Computed values

rev-vdW-DF2 predicts that SiI2* on Si-terminated TaSi2(10-12) precovered with 15.7 Si*/nm² (A = 1.53 nm²) (remark: the surface itself rearranges; the layer rearranges into a lower form than its reference; the layer is metastable) has a d_min(Si_ads-Si_surf) of 2.35 Å and a d(I–Si) in the adsorbate of 2.50 Å.
rev-vdW-DF2 gives SiH2CH3 on Si-terminated tetragonal WSi2(112) with 8.0 preadsorbed Cl atoms per nm² (A = 1.24 nm²) (remark: the surface itself rearranges; the layer rearranges into a higher form than its reference, and a lower one may exist; the layer has a lower arrangement that the search missed; may include a further rebuilding of the surface) a d_min(Si_ads-Si_surf) of 2.40 Å, a d(C–H) in the adsorbate of 1.10 Å, a d(C–Si) in the adsorbate of 1.87 Å and a d(Si–H) in the adsorbate of 1.49 Å.
rev-vdW-DF2 gives SiCl3 on Mo3Si(110) with Si termination and an C precoverage of 8.9 per nm² (A = 1.35 nm²) (remark: the surface itself rearranges; an adsorbed state may be short-lived; may include a further rebuilding of the surface) a d_min(Si_ads-Si_surf) of 2.35 Å and a longest chlorine-silicon bond length in the adsorbate of 2.07 Å.
rev-vdW-DF2 predicts that SiCl3 adsorbed on Si-terminated NiSi2(111) precovered with 3.5 CH3 per nm² (1.15 nm² cell) has a d_min(Si_ads-Si_surf) of 2.37 Å and a d(Cl–Si) in the adsorbate of 2.08 Å.